Calculated properties

ZrSnTe4 (zirconium tin telluride) [Cmc2_1], (010) facet | DFT-r2SCAN | surface energy: 0.05 J/m²
Y2ZnSi3 [Imm2], (110) surface | DFT-r2SCAN | surface energy: 1.18 J/m²
intermetallic LaSnBi(111) [P4/nmm] | r2SCAN+rVV10 | surface energy: 0.65 J/m²
Hf3Fe2Si3 [Cmcm], (010) surface | DFT-r2SCAN | surface energy: 1.89 J/m²
La6TaO12 [R-3], (0001) surface | DFT-r2SCAN | surface energy: 0.70 J/m²
GeS2(110) [Ibam] | r2SCAN+rVV10 | surface energy: 0.12 J/m²
MnAl2Si (manganese aluminum silicide) [P6_3/mmc], (21-30) facet | DFT-r2SCAN | surface energy: 1.47 J/m²
Mg2PN3(100) [Cmc2_1] | DFT-r2SCAN | surface energy: 1.52 J/m²
Zr3Se4 (zirconium selenide) [Cmmm], (201) facet | DFT-r2SCAN | surface energy: 0.49 J/m²
BaZnPF(100) [P4/nmm] | DFT-r2SCAN | surface energy: 0.68 J/m²
Sr2SnS5 (strontium tin sulfide) [P2_12_12], (010) facet | DFT-r2SCAN (remark: perhaps lowered by a distortion) | surface energy: 0.64 J/m²
SrBe3O4 [P-62c], (0001) surface | DFT-r2SCAN | surface energy: 0.96 J/m²